| Crystal | Symmetry | Case | Theory | E_vac − E_VBM [eV] |
|---|---|---|---|---|
| tantalum vanadium oxide TaVO₅ | Pmn2₁ | (100)-oriented surface, film 3.8 angstroms in thickness | DFT-r2SCAN | 7.23 |